TiCoRh in P2/c, #13 by GGA-PBEsol (remark: doubtful) -> total magnetic moment per atom 0.03 Bohr magnetons per atom
NiF3 in R-3, (11-20) surface, 4.8 Å film by GGA-PBEsol -> total magnetic moment per atom 0.25 Bohr magnetons per atom
TlMnSbI$_{6}$ in P312, #149 by HSE -> total magnetic moment per atom 0.56 Bohr magnetons per atom
CoPd$_{2}$Al$_{3}$ in P4/mmm, #123, (110) surface plane, film thickness 4.1 Å by HSE -> total magnetic moment per atom 0.32 Bohr magnetons per atom
Ta4Co5 in I4/mmm, (100) surface, 4.0 Å film by WC -> total magnetic moment per atom 0.69 Bohr magnetons per atom
MnBiSe$_{2}$Br, (001)-oriented film, ca. 13 Å thick by r²SCAN (remark: not the ground state) -> total magnetic moment per atom 1.00 Bohr magnetons per atom
K2TiF5 in Immm by r²SCAN -> total magnetic moment per atom 0.12 Bohr magnetons per atom
Ti$_{2}$VFe in P4/mmm, #123, (110) surface plane, film thickness 6.2 Å by GGA-PBEsol (remark: doubtful) -> total magnetic moment per atom 0.16 Bohr magnetons per atom